Simulation summary

With r2SCAN+rVV10, we obtain for tetrakis(dimethylamido)hafnium adsorbed on a full inhibitor layer of pinacolborane (bound by HBpin + H* → BC6H12O2* + H2; 3.3 per nm²), less one molecule per cell, on amorphous HfO2 with 6.7 OH per nm² (1.19 nm² cell) (remark: one patch of a glass that a learned potential made) a closest-contact distance r_min from adsorbate H to surface H of 2.12 Å, a height of the precursor Hf atom above the topmost heavy atom of the undisturbed layer of -0.1 Å and a Bader charge of the adsorbate of 0.01 e.